{"formula": "rock-salt VN", "sg": "Fm-3m", "case": "on the lattice of TiN", "xc": "LDA", "net magnetic moment [μB per atom]": 0.00}
{"formula": "TmP", "sg": "Fm-3m", "xc": "PBEsol", "remark": "not the ground state", "net magnetic moment [μB per atom]": 0.81}
{"formula": "Fe6CoNi", "sg": "#38", "case": "(001) plane strained biaxially by -0.5%", "xc": "vdW-DF", "net magnetic moment [μB per atom]": 2.15}
{"formula": "Mg4MnRh", "sg": "#180", "xc": "PBE", "net magnetic moment [μB per atom]": 0.66}